Calculated properties

Q: What does DD-RSH-CAM give for a molybdenum-for-aluminum substitution in luzonite-type Ga3AlAs4 (chemically ordered alloy)?
A: The ZPL position for electron capture by a center of charge +1 is 1.00 eV, the Franck-Condon shift dFC for capture of an electron by a center of charge +1 is 0.21 eV, the mean phonon energy Eph for capture of an electron by the +1 charge state is 21 meV, the Huang–Rhys factor (lower bound) for electron capture in the +1 charge state is 9.8, the classical barrier for nonradiative electron capture in the +1 charge state is 0.75 eV and the vertical emission energy for radiative electron capture by the +1 state is 0.79 eV.

Task: estimate the r2SCAN+rVV10 result for a surface Zn atom (bonded to 3 O, and to C of the adsorbate; 0.7 Å below the adsorbate-free surface's top heavy atom) beside intact adsorbed Pt(MeCp)Me3 on amorphous InGaZnO4 with 6.9 OH groups/nm² (coverage = 0.86/nm2) (remark: one small patch, and a learned potential made the glass; the surface is metastable, as it has a lower form; partly dissociated, with a bond stretched by over 18%; a bond of the surface opens).
Answer: minimum bond distance r_min(Zn–O) 1.90 angstrom, maximum bond distance r_max(Zn–O) 2.07 angstrom and substrate–adsorbate bond distance d(Zn–C) 2.23 angstrom

Task: estimate the B3LYP-D4/C-PCM with 12 explicit outer waters result for [Bi(C2H6NO)(C2H8NO)(H2O)4]³⁺(aq) (pentagonal bipyramidal, singlet, ligand bound by 1 alcohol O, 1 alcohol OH and 1 amine N, protonated at amine N and coordinated alcohol O; ligand, in any protonation state: ethanolamine).
Answer: mean Bi–O bond length to the ligand's alcohol group 2.219 angstrom, mean length of the Bi–N bonds to the ligand's amine donors 2.399 angstrom, ⟨r(Bi–OH_alcohol)⟩ 2.790 angstrom, average Bi–Ow bond distance 2.572 angstrom, number of solute–outer water hydrogen bonds with the solute as donor 10 and number of H-bonds accepted from outer-shell waters 4

Task: estimate the r2SCAN+rVV10 result for the ligand transfer F* + CH3COCl → Cl* + CH3COF, which hands Cl to a top Al atom (originally bonded to 3 O and 3 F) on fluorinated (0001)-oriented alpha-phase Al2O3, fluorine areal density 15.3×10¹⁴ cm⁻² (surface area of 1.37 nm² per cell).
Answer: zero-point correction to the adsorption energy before reaction 0.02 eV

Q: What does r2SCAN with HSE06 band edges give for interstitial N in GaAl3P4 (space group P-43m) (an ordered alloy) (remark: a lower state may be missing; such peaks were too low in GaN)?
A: The free-to-bound emission peak (radiative hole capture, initial q = -1) is 1.02 eV.

Task: estimate the r2SCAN with half a core hole result for an O atom (neighbours Zn at 1.89 Å (which has 4 O), Ga at 2.10 Å (5 O), In at 2.19 Å (5 O), In at 2.37 Å (6 O), Zn at 2.50 Å (5 O)) in amorphous In-Ga-Zn oxide (In:Ga:Zn = 2:1:3) (defect-free, quenched sample 5, 1 eV broadening, energy scale calibrated to ZnO's measured peak) (remark: not checked against measurements; a learned potential made the glass).
Answer: σ_peak (O K-edge absorption, 1st of 2 peaks) 1.12 Mb and σ_peak (O K-edge, 2nd of 2 peaks) 0.94 Mb

Q: What does r2SCAN+rVV10//rev-vdW-DF2 give for splitting of Al(CH3)* into Al* and CH3* on the Al-terminated (10-11) facet of Ni2Al3 (remark: the same calculation in rev-vdW-DF2 missed its lab check; the barrier may be too low, as DFT didn't follow the whole path)?
A: The activation barrier relative to the adsorbed reactant is 0.81 eV.

Task: estimate the ωB97M-V//ωB97X-D3(BJ) result for the homogeneous gas-phase silylation step SiH2I2 + SiHCl3 → SiHI2SiCl3 + H2 (remark: not checked against measurements).
Answer: activation enthalpy at 298 K relative to the separated reactants on the singlet surface 277.5 kJ mol⁻¹